4H-SiC, Mn on the Si site, 4H polytype, charge -2, spin 5/2, on the hexagonal site of Si, about C3v symmetry, nucleus: C with 4 Si at 1.88 to 1.90 Å, 3.61 Å from the atom with the most spin, mean of 3 alike; HSE06; ¹³C hyperfine A-tensor eigenvalue closest to zero -0.02 MHz; ¹³C hyperfine tensor eigenvalue with the second-largest absolute value -0.11 MHz; largest-magnitude principal component of the carbon-13 HFC tensor 1.06 MHz; core-polarization contribution to the ¹³C isotropic hyperfine coupling constant -0.07 MHz